reaction Ir(acac)(CO)2* → Ir(acac)(CO)* + CO* on Ir(211) precovered with 7.7 CO per nm², 1.82 nm² cell, acac: acetylacetonate | harmonic transition-state theory on rev-vdW-DF2 (remark: this method missed its lab check on clean surfaces' barriers; an adsorbed state may be short-lived; it may split as it lands; may be too fast, as any rise to the separated fragments isn't counted) | log10 of the forward rate constant in s⁻¹ at 200 °C: 11.9 | log10 of the forward rate constant in s⁻¹ at 300 °C: 12.1 | log10 of the forward rate constant in s⁻¹ at 400 °C: 12.3